| Formula | System | Theory | Remark | Initial-state Si 2p binding energy shift due to the defect, for a single atom 3.6 Å from the defect centre [eV] |
|---|---|---|---|---|
| 4H-SiC/SiO2 heterostructure formed on the polar faces | C vacancy (charge +2; 1.3 Å into the 4H-SiC from the interface at the Si face (0001) of 4H-SiC; nearest its centre are O at 0.3 Å, Si at 1.9 Å and Si at 2.0 Å) in a stack | PBEsol on HSE06 geometries | atoms' shifts narrowly missed their lab check; one small model of the interface; atoms move off their sites | 0.74 |